Simulation summary

formula, symmetry, functional, magnetization M [Bohr magnetons per atom]
Cd4(SH)S3Cl, P21/m, r2SCAN+rVV10, 0.00